Computed values

Q: What does HSE03 give for NiAs-type SnCu ((10-10) biaxial strain, ε = +2.4%) (remark: doubtful: the k-mesh, or the interpolation on it, may be too coarse)?
A: The density of states within about 0.2 eV of the Fermi level is 0.302 states/eV per atom and the mean Fermi velocity is 12.24 10⁵ m/s.

Task: estimate the HSEsol result for WPdPt in Cmcm ((100) biaxial strain, ε = +3.6%).
Answer: density of states within about 0.2 eV of the Fermi level 0.499 states/eV per atom, energy relative to the unstrained cell 70.16 meV/atom and mean in-plane stress, positive in tension 20.20 GPa

Q: What does LDA give for Nb2VRh in P4/mmm (+4.5% biaxial strain in the (001) plane, other dimensions held)?
A: The density of states within about 0.2 eV of the Fermi level is 1.007 states/eV per atom and the mean Fermi velocity is 2.836 10⁵ m/s.

Task: estimate the LDA result for HfTi2Te6 in P-31m ((0001) biaxial strain, ε = -3%).
Answer: density of states within about 0.2 eV of the Fermi level 0.511 states/eV per atom